DFT (r2SCAN) gives Ca4Pd4Si3 [C2/c] an intraband plasma frequency of 2.62 eV, a Fermi-surface rms average of vF of 3.82 ×10⁵ m/s, an interconnect figure of merit ρλ of 29.8 ×10⁻¹⁶ Ω m², a ħω_p,min of 2.21 eV, an ωp,max of 3.18 eV and a resistivity × MFP along the best axis of 20.9 ×10⁻¹⁶ Ω m².

r2SCAN+rVV10 predicts that Mn2RhS6 [C2/m] has an intraband plasma frequency of 1.72 eV, a Fermi-surface rms average of vF of 2.29 ×10⁵ m/s, an interconnect figure of merit ρλ of 41.7 ×10⁻¹⁶ Ω m², a ħω_p,min of 1.00 eV, an ωp,max of 2.41 eV and a resistivity × MFP along the best axis of 22.8 ×10⁻¹⁶ Ω m².

r2SCAN+U predicts that Na2TlNiO4 [P2/m] has an intraband plasma frequency of 0.31 eV, a Fermi-surface rms average of vF of 1.27 ×10⁵ m/s, an interconnect figure of merit ρλ of 740 ×10⁻¹⁶ Ω m², a ħω_p,min of 0.25 eV, an ωp,max of 0.34 eV and a resistivity × MFP along the best axis of 604 ×10⁻¹⁶ Ω m².

DFT (r2SCAN) gives Al3Ca2MgZn4 [P-4m2] an intraband plasma frequency of 5.79 eV, a Fermi-surface rms average of vF of 7.92 ×10⁵ m/s, an interconnect figure of merit ρλ of 12.0 ×10⁻¹⁶ Ω m², a ħω_p,min of 5.65 eV, an ωp,max of 5.86 eV and a resistivity × MFP along the best axis of 11.3 ×10⁻¹⁶ Ω m².

DFT (r2SCAN) gives Cu3In3Sr [Pmmn] an intraband plasma frequency of 4.49 eV, a Fermi-surface rms average of vF of 7.19 ×10⁵ m/s, an interconnect figure of merit ρλ of 18.6 ×10⁻¹⁶ Ω m², a ħω_p,min of 3.66 eV, an ωp,max of 5.34 eV and a resistivity × MFP along the best axis of 13.1 ×10⁻¹⁶ Ω m².

DFT (r2SCAN) gives Ga12InZn6 [R-3m] an intraband plasma frequency of 6.38 eV, a Fermi-surface rms average of vF of 8.68 ×10⁵ m/s, an interconnect figure of merit ρλ of 11.2 ×10⁻¹⁶ Ω m², a ħω_p,min of 5.84 eV, an ωp,max of 6.64 eV and a resistivity × MFP along the best axis of 10.5 ×10⁻¹⁶ Ω m².

DFT (r2SCAN) gives In2MgY2 [P4/mbm] an intraband plasma frequency of 3.57 eV, a Fermi-surface rms average of vF of 4.52 ×10⁵ m/s, an interconnect figure of merit ρλ of 18.5 ×10⁻¹⁶ Ω m², a ħω_p,min of 3.52 eV, an ωp,max of 3.69 eV and a resistivity × MFP along the best axis of 15.8 ×10⁻¹⁶ Ω m².

r2SCAN+rVV10 predicts that As2HfRa [R-3m] has an intraband plasma frequency of 1.86 eV, a Fermi-surface rms average of vF of 5.22 ×10⁵ m/s, an interconnect figure of merit ρλ of 76.2 ×10⁻¹⁶ Ω m², a ħω_p,min of 1.78 eV, an ωp,max of 1.90 eV and a resistivity × MFP along the best axis of 72.5 ×10⁻¹⁶ Ω m².

DFT (r2SCAN) gives Cd5Rh2 [Pbam] an intraband plasma frequency of 3.93 eV, a Fermi-surface rms average of vF of 5.26 ×10⁵ m/s, an interconnect figure of merit ρλ of 19.4 ×10⁻¹⁶ Ω m², a ħω_p,min of 2.42 eV, an ωp,max of 5.53 eV and a resistivity × MFP along the best axis of 11.1 ×10⁻¹⁶ Ω m².

DFT (r2SCAN) gives Ag6Ba2In [P-3m1] an intraband plasma frequency of 3.97 eV, a Fermi-surface rms average of vF of 5.97 ×10⁵ m/s, an interconnect figure of merit ρλ of 20.6 ×10⁻¹⁶ Ω m², a ħω_p,min of 3.91 eV, an ωp,max of 4.00 eV and a resistivity × MFP along the best axis of 19.2 ×10⁻¹⁶ Ω m².

DFT (r2SCAN) gives Cu2SnZr2 [P4/mbm] an intraband plasma frequency of 2.11 eV, a Fermi-surface rms average of vF of 2.77 ×10⁵ m/s, an interconnect figure of merit ρλ of 34.9 ×10⁻¹⁶ Ω m², a ħω_p,min of 1.98 eV, an ωp,max of 2.35 eV and a resistivity × MFP along the best axis of 28.2 ×10⁻¹⁶ Ω m².

DFT (r2SCAN) gives In3PdSc4 [P4/mmm] an intraband plasma frequency of 3.68 eV, a Fermi-surface rms average of vF of 4.15 ×10⁵ m/s, an interconnect figure of merit ρλ of 16.7 ×10⁻¹⁶ Ω m², a ħω_p,min of 2.89 eV, an ωp,max of 4.02 eV and a resistivity × MFP along the best axis of 14.2 ×10⁻¹⁶ Ω m².

DFT (r2SCAN) gives Nb4Mn2Si5 [Ibam] an intraband plasma frequency of 1.99 eV, a Fermi-surface rms average of vF of 2.36 ×10⁵ m/s, an interconnect figure of merit ρλ of 31.9 ×10⁻¹⁶ Ω m², a ħω_p,min of 1.21 eV, an ωp,max of 2.37 eV and a resistivity × MFP along the best axis of 23.9 ×10⁻¹⁶ Ω m².

DFT (r2SCAN) gives PRu5Ta2 [Pbam] an intraband plasma frequency of 2.71 eV, a Fermi-surface rms average of vF of 3.53 ×10⁵ m/s, an interconnect figure of merit ρλ of 24.6 ×10⁻¹⁶ Ω m², a ħω_p,min of 2.34 eV, an ωp,max of 2.96 eV and a resistivity × MFP along the best axis of 21.8 ×10⁻¹⁶ Ω m².

DFT (r2SCAN) predicts that Ba2Au3Ga5 [Ibam] has an intraband plasma frequency of 3.61 eV, a Fermi-surface rms average of vF of 5.05 ×10⁵ m/s, an interconnect figure of merit ρλ of 20.7 ×10⁻¹⁶ Ω m², a ħω_p,min of 3.08 eV, an ωp,max of 4.00 eV and a resistivity × MFP along the best axis of 16.1 ×10⁻¹⁶ Ω m².

DFT (r2SCAN) gives AgAuNb2Se4 [P-3m1] an intraband plasma frequency of 1.14 eV, a Fermi-surface rms average of vF of 2.82 ×10⁵ m/s, an interconnect figure of merit ρλ of 114 ×10⁻¹⁶ Ω m², a ħω_p,min of 1.12 eV, an ωp,max of 1.16 eV and a resistivity × MFP along the best axis of 100 ×10⁻¹⁶ Ω m².

DFT (r2SCAN) gives ordered In1.5Ga4.5Sn [Immm] an intraband plasma frequency of 5.98 eV, a Fermi-surface rms average of vF of 9.19 ×10⁵ m/s, an interconnect figure of merit ρλ of 13.4 ×10⁻¹⁶ Ω m², a ħω_p,min of 4.88 eV, an ωp,max of 6.59 eV and a resistivity × MFP along the best axis of 11.3 ×10⁻¹⁶ Ω m².

DFT (r2SCAN) gives Ca3Sn2 [P4/mbm] an intraband plasma frequency of 2.19 eV, a Fermi-surface rms average of vF of 3.56 ×10⁵ m/s, an interconnect figure of merit ρλ of 43.3 ×10⁻¹⁶ Ω m², a ħω_p,min of 1.13 eV, an ωp,max of 3.43 eV and a resistivity × MFP along the best axis of 20.6 ×10⁻¹⁶ Ω m².

DFT (r2SCAN) predicts that HfIr6Ru [P4/mmm] has an intraband plasma frequency of 5.56 eV, a Fermi-surface rms average of vF of 4.79 ×10⁵ m/s, an interconnect figure of merit ρλ of 8.13 ×10⁻¹⁶ Ω m², a ħω_p,min of 5.53 eV, an ωp,max of 5.57 eV and a resistivity × MFP along the best axis of 8.05 ×10⁻¹⁶ Ω m².

DFT (r2SCAN) predicts that CNb3Zn3 [Fd-3m] has an intraband plasma frequency of 1.62 eV, a Fermi-surface rms average of vF of 2.19 ×10⁵ m/s and an interconnect figure of merit ρλ of 44.4 ×10⁻¹⁶ Ω m².

DFT (r2SCAN) gives BaIn2Pd4Sn [R-3m] an intraband plasma frequency of 5.03 eV, a Fermi-surface rms average of vF of 6.56 ×10⁵ m/s, an interconnect figure of merit ρλ of 13.8 ×10⁻¹⁶ Ω m², a ħω_p,min of 3.24 eV, an ωp,max of 5.72 eV and a resistivity × MFP along the best axis of 10.7 ×10⁻¹⁶ Ω m².

DFT (r2SCAN) gives F12K6Sn [R-3] an intraband plasma frequency of 0.25 eV, a Fermi-surface rms average of vF of 0.23 ×10⁵ m/s, an interconnect figure of merit ρλ of 198 ×10⁻¹⁶ Ω m², a ħω_p,min of 0.22 eV, an ωp,max of 0.26 eV and a resistivity × MFP along the best axis of 186 ×10⁻¹⁶ Ω m².

DFT (r2SCAN) predicts that Zr3NiPd2Zn3 [P-62m] has an intraband plasma frequency of 3.47 eV, a Fermi-surface rms average of vF of 3.30 ×10⁵ m/s, an interconnect figure of merit ρλ of 14.5 ×10⁻¹⁶ Ω m², a ħω_p,min of 2.87 eV, an ωp,max of 4.44 eV and a resistivity × MFP along the best axis of 9.76 ×10⁻¹⁶ Ω m².

DFT (r2SCAN) predicts that Nb2TaZn [P4/mmm] has an intraband plasma frequency of 4.80 eV, a Fermi-surface rms average of vF of 4.18 ×10⁵ m/s, an interconnect figure of merit ρλ of 9.78 ×10⁻¹⁶ Ω m², a ħω_p,min of 4.39 eV, an ωp,max of 5.00 eV and a resistivity × MFP along the best axis of 8.91 ×10⁻¹⁶ Ω m².